Simulation summary

* hydroxylated monoclinic HfO2 (-111) facet with 2.3 terminal OH and 2.3 μ-OH groups per nm², adsorbed product of the step O-ZnEt* + H2O → O-Zn(OH)* + C2H6 (earlier: ZnEt2 binds at O-H and loses Et as C2H6), coverage 0.76 × 10¹⁴ cm⁻²: r2SCAN on r2SCAN+rVV10 geometries (remark: the product may have lower forms) vacuum-level shift upon adsorption (vs. the adsorbate-free surface) -0.34 eV